DFT results

Formula	Case	Method	Remark	Result
5-coordinate surface site on α-AlF₃(011̄2)	reaction Al(OH)2* + F* + H2O(g) → Al(OH)3* + HF(g) at a top Al atom (originally bonded to 5 F), A = 1.92 nm² per surface cell	r2SCAN+rVV10	not checked against measurements	reaction energy of ligand uptake 0.46 eV
fluorinated monoclinic HfO2(001), with 7.6 bridging F per nm²	surface Hf atom (bonded to 4 O and 2 F, and to Cl of the adsorbate; 1.0 Å below the adsorbate-free surface's top heavy atom) beside intact adsorbed SiMe3Cl, coverage 0.95 per nm²	HSE06 ΔSCF on r2SCAN+rVV10 geometries	its lab check passed, but had no case like this; one of several forms of this termination; the surface is metastable, as it has a lower form; its calibration, in a metal, may not carry over; at best metastable, as a reacted form is lower; less sure for a transition metal in a compound	Hf 4f7/2 binding energy (referenced to the vacuum level of the adsorbate-free surface, calibrated to one measured line) 22.71 eV
silicon dangling bond backed by one germanium, one oxygen and one silicon atom near the interface of HfO₂/SiO₂ on Si₀.₅Ge₀.₅(001) strained to the silicon lattice	0.4 Å into the Si0.5Ge0.5 from interface 4, the lower (001) face of Si0.5Ge0.5 against SiO2, total charge 0, reaction: Si-H + H′2 → Si-H′ + HH′	HISS	one path at one site in one model; the same calculation in HSE06 missed its lab check	energy barrier from the initial state to the transition state 2.48 eV
amorphous In-Zn oxide (In:Zn = 2:1)	Zn atom (bonded to 5 O; 3.46 Å from the defect) at interstitial H (charge -1; as H on metal; nearest metals In at 1.8 Å, Zn at 2.2 Å, Zn at 2.5 Å, In at 2.7 Å and In at 3.0 Å)	HSE06 on r2SCAN geometries	such values missed their lab check; a learned potential made the glass; usually not the lowest form at this charge; includes a lasting rearrangement of the glass	zinc-67 quadrupolar coupling C_Q 13.4 MHz